crystal  symmetry  case  functional  remark  result
SiO2  C2  -1.6% biaxial strain in the (010) plane  GGA-PBEsol  -  lowest optical phonon at the zone centre (negative if imaginary) 38.09 cm⁻¹
Ca2BiSb2  Immm  +2.4% biaxial strain in the (100) plane, other dimensions held  rev-vdW-DF2  -  lowest optical phonon at the zone centre (negative if imaginary) 46.23 cm⁻¹
Y₆Ge₃Se₂S  C2/m  biaxial ε∥ = +0.75%, (001) plane  SevenNet-l3i5 (machine-learned potential)  -  lowest optical phonon at the zone centre (negative if imaginary) 71.75 cm⁻¹
α-Bi₂SeO₅  Aem2  biaxial ε∥ = -0.8%, (100) plane  r2SCAN+D3(BJ)  -  lowest optical phonon at the zone centre (negative if imaginary) 20.89 cm⁻¹
PbHgCu₂SSe₃  Cm  -  PET-MAD-S 1.6 (machine-learned potential)  -  lowest optical phonon at the zone centre (negative if imaginary) 36.94 cm⁻¹
NaCuC2  P4/mmm  -  SG4  -  lowest optical phonon at the zone centre (negative if imaginary) 88.00 cm⁻¹
MgSnO3  P21/m  -1.5% biaxial strain in the (001) plane  r2SCAN+D3(BJ)  -  lowest optical phonon at the zone centre (negative if imaginary) 85.97 cm⁻¹
Ti2VC3  Immm  -  GGA-PBEsol  -  lowest optical phonon at the zone centre (negative if imaginary) 240.3 cm⁻¹; electron-phonon coupling constant λ 0.494; electrons' mean free path at 300 K 5.369 nm
HfZrTiTeSe5  P1  -  rVV10  -  lowest optical phonon at the zone centre (negative if imaginary) 56.47 cm⁻¹
MgZnPb2Br8  C2/m  -3% uniaxial strain along [010]  PET-MAD-S 1.6+D3(BJ) (machine-learned potential)  -  lowest optical phonon at the zone centre (negative if imaginary) 29.91 cm⁻¹
B2 RhAl  Pm-3m  -1% biaxial strain in the (111) plane  PET-OMat-S (machine-learned potential)  -  lowest optical phonon at the zone centre (negative if imaginary) 263.6 cm⁻¹
K2BaSnI6  R3  -0.8% uniaxial strain along [11-20]  r²SCAN  -  lowest optical phonon at the zone centre (negative if imaginary) 27.89 cm⁻¹
Zr8LiPdAg2  I4/mmm  -  r²SCAN  -  lowest optical phonon at the zone centre (negative if imaginary) 35.52 cm⁻¹
hexagonal Mg₃BN₃  -  -  GGA-PBEsol  -  lowest optical phonon at the zone centre (negative if imaginary) 48.26 cm⁻¹
Zr2NiGe  P21/m  -  r²SCAN  -  lowest optical phonon at the zone centre (negative if imaginary) 93.34 cm⁻¹
AgPN₂  I4̄2d  -  LDA  -  lowest optical phonon at the zone centre (negative if imaginary) 98.75 cm⁻¹; mean electronic relative permittivity 6.111; long-wavelength refractive index (mean over directions) 2.472; birefringence (extraordinary less ordinary index) -0.068
ScBiS2  P1  -  r²SCAN  -  lowest optical phonon at the zone centre (negative if imaginary) 34.87 cm⁻¹
TaZr₃N₄  Pmm2  -  PET-OMat-S (machine-learned potential)  -  lowest optical phonon at the zone centre (negative if imaginary) 133.0 cm⁻¹
SnTaHf₂  Cmcm  -  GGA-PBEsol  -  lowest optical phonon at the zone centre (negative if imaginary) 68.00 cm⁻¹
AgAs₃O₆  P2/m  -  GGA-PBEsol  -  lowest optical phonon at the zone centre (negative if imaginary) -192.6 cm⁻¹
Zn₂AuMgSe₄  I4̄2m  -  HSE  -  lowest optical phonon at the zone centre (negative if imaginary) 38.51 cm⁻¹
PdHf  Cmcm  -  r²SCAN  -  lowest optical phonon at the zone centre (negative if imaginary) 87.85 cm⁻¹
ZnRbNaS₂  P3m1  -  PET-OMat-S (machine-learned potential)  -  lowest optical phonon at the zone centre (negative if imaginary) 56.13 cm⁻¹
Ga₂InAlAs₃Sb  Amm2  biaxial ε∥ = +3%, (001) plane  PET-MAD-S 1.6 (machine-learned potential)  -  lowest optical phonon at the zone centre (negative if imaginary) 42.75 cm⁻¹
Hf₂CCd  R3m  -  MACE-MPA-0 (machine-learned potential)  -  lowest optical phonon at the zone centre (negative if imaginary) 63.44 cm⁻¹
Al4GaNAs4  I-4  -  PET-OMAD-S (machine-learned potential)  -  lowest optical phonon at the zone centre (negative if imaginary) 105.3 cm⁻¹
BaLiP  P6₃/mmc  -  GGA-PBEsol  -  lowest optical phonon at the zone centre (negative if imaginary) 61.95 cm⁻¹; mean lattice thermal conductivity at 300 K 2.840 W/(m K); lattice thermal conductivity across the c axis at 300 K 3.036 W/(m K); lattice thermal conductivity along the c axis at 300 K 2.449 W/(m K); mean lattice thermal conductivity at 300 K with a single isotope of each element 2.859 W/(m K)
GaAl₃P₂Bi₂  R3m  biaxial ε∥ = +0.75%, (0001) plane  GGA-PBEsol  -  lowest optical phonon at the zone centre (negative if imaginary) 26.47 cm⁻¹
WLuF₆  Fm3̄m  -  HSE  doubtful: the result may have an error that comes from the set-up or the analysis  lowest optical phonon at the zone centre (negative if imaginary) -1465 cm⁻¹
Hf₂Si₂SeS  P4mm  -  N12  -  lowest optical phonon at the zone centre (negative if imaginary) 98.90 cm⁻¹
YNiSb  P63/mmc  -  HSE  -  lowest optical phonon at the zone centre (negative if imaginary) -62.35 cm⁻¹
Au₃SeF₂  Immm  -  SevenNet-0 (machine-learned potential)  -  lowest optical phonon at the zone centre (negative if imaginary) -142.4 cm⁻¹